First-principles data

crystal  system  theory  remark  ¹⁷⁷Hf isotropic hyperfine parameter a_iso [MHz]  b(¹⁷⁷Hf) in A∥ = a + 2b [MHz]
monoclinic HfO₂  S on the O site (SO), charge -1, spin 1/2, on the O site with 3 Hf at a mean 2.08 Å, about C1 symmetry, nucleus: Hf with 7 O at 2.05 to 2.26 Å, 5.58 Å from the atom with the most spin  HSE06  hardly checked against measurements for such a metal; the orbital term is left out, and may be large; the isotropic part lacks core polarization  12.4  -0.31